D0c Pt3Al, lithium dopant on an aluminum site, 1 in 8 by HSE06 (remark: doubtful: the cell's symmetry or starting geometry may have kept it from a lower structure) => N(E) within ~0.4 eV of E_F 0.496 states/eV per atom
AgNiO2 (C2/c), (001) surface, 9.9 Å film by PBEsol => net magnetization 0.23 Bohr magnetons per atom
(3 1 1)-oriented ScRh3 surface (Pm-3m), 7.0 Å film by HSE06 => theoretical band gap E_g 0.00 eV
TiHf2NbO8 (Pmm2), erbium dopant on a hafnium site (site 2 of 2), 1 in 4 by MACE-MPA-0 (machine-learned potential) => substitutional energy -0.32 eV
BaSrPd2Ga2 (P-3m1), neutral barium interstitial, 24-atom cell by r2SCAN => N(E) within ~0.4 eV of E_F 0.611 states/eV per atom
ScMnFeB2 (I-4m2), Cl substituting for B, 25% Cl by r2SCAN => N(E) within ~0.4 eV of E_F 0.391 states/eV per atom, spin polarization near the Fermi level -9.20 %, total spin magnetic moment of the cell 6.984 μ_B, maximum atom-resolved spin moment 2.291 μ_B
Cs3TeO4F (P-43m) by DD-r2SCANH => theoretical largest gap near E_F 7.597 eV, theoretical E_gap (HOMO-LUMO) 7.597 eV
MgPd4Sn2 (R-3m), Cu substituting for Pd (5-fold site), 1 in 16 by PBEsol => N(E) within ~0.4 eV of E_F 0.445 states/eV per atom
Y5Sc3As8 (R-3m) by r2SCAN => Hill-averaged shear modulus G_H 57.36 GPa, Young's modulus (Voigt–Reuss–Hill average) 140.2 GPa, C11 156.9 GPa, C12 42.48 GPa, C13 53.52 GPa, C33 145.5 GPa
CaHfO3 (calcium hafnium oxide) (R-3), (11-20) facet, 5.5 Å film by r2SCAN+D3(BJ)-ATM => surface formation energy 1.45 J/m^2
SiO2 (I41/amd), N substituting for O (site 1 of 3), 3.12% N by PBEsol => total spin magnetic moment of the cell 1 μ_B, maximum atom-resolved spin moment 0.551 μ_B
Sc4SnBiN2 (P-6m2), neutral tin-on-scandium antisite (site 1 of 2), 32-atom cell, from the pure elements by PBEsol => E_form 4.06 eV
Sr3CoRuO6 (R-3c), Nb substituting for Ru, 1 in 4 by r2SCAN => a 9.676 Å, c 11.03 Å, average distance from the impurity site to the 6 nearest atoms 1.993 Å, change in cell volume per atom 1.345 %
Sr2Rh3Sb4 (Fmmm) by PBEsol => N(E) within ~0.2 eV of E_F 0.522 states/eV per atom, Hill-averaged shear modulus G_H 37.23 GPa, Young's modulus (Voigt–Reuss–Hill average) 92.54 GPa, ν (Hill average) 0.243, longitudinal acoustic velocity (polycrystalline average) 3.735 km/s, polycrystalline transverse sound velocity 2.177 km/s
MgCdS2 (Pmc21), neutral Cd-on-Mg antisite, 32-atom cell by HSE06 => theoretical largest gap near E_F 3.135 eV, theoretical E_gap (HOMO-LUMO) 3.135 eV
Ir2Ni (Immm), (110) surface, 13.0 Å film by HSE06 => N(E) within ~0.2 eV of E_F 0.722 states/eV per atom